Simulation summary

* Ti4Nb2CN5 in C2/m, (100) surface, 13.6 Å film: HSE work function φ 3.1 eV
* Mg3La2Co2 in C2/m, (100) surface, 14.9 Å film: GGA-PBEsol work function φ 2.9 eV
* triclinic Ni2SeTe2 in P-1, (001) surface, 14.9 Å slab: r²SCAN work function φ 4.8 eV
* NiAgIn2 in Imm2, (010) surface, 6.5 Å film: r²SCAN (remark: doubtful: the cell's symmetry or starting geometry may have kept it from a lower structure) work function φ 4.2 eV
* monoclinic Pt5Ag6 in C2/m, (100) surface, 9.1 Å slab: r2SCAN+SOC work function φ 5.2 eV
* tetragonal Sc2RuCo in P4/mmm, (110) surface, 4.4 Å slab: HISS (remark: doubtful) work function φ 3.3 eV
* monoclinic V2CuGa in P21/m, (001) surface, 8.3 Å slab: LDA work function φ 5.2 eV
* trigonal Zr3MoAl2N2 in P3m1, (11-20) surface, 6.4 Å slab: r²SCAN work function φ 3.1 eV
* tetragonal VPt8 in I4/mmm, (110) surface, 5.9 Å slab: HSEsol work function φ 5.6 eV
* Mg2YAs2 in P-3m1, (11-20) surface, 10.7 Å film: GGA-PBEsol work function φ 3.4 eV
* monoclinic ScHf5C6 in C2/m, (010) surface, 9.8 Å slab: r2SCAN+SOC work function φ 3.7 eV
* Fe2Ge, (110) film, about 11 Å thick: LDA work function φ 4.7 eV
* tetragonal CoAu8 in I4/mmm, (100) surface, 4.3 Å slab: GGA-PBEsol (remark: not the ground state) work function φ 5.2 eV
* B1 scandium monoselenide, (110) surface, 3.8 Å slab: HISS work function φ 3.0 eV
* monoclinic Sc6N5 in C2/m, (110) surface, 9.1 Å slab: GGA-PBEsol work function φ 2.8 eV
* orthorhombic SrCaAg3 in Cmcm, (010) surface, 13.9 Å slab: HSE work function φ 2.9 eV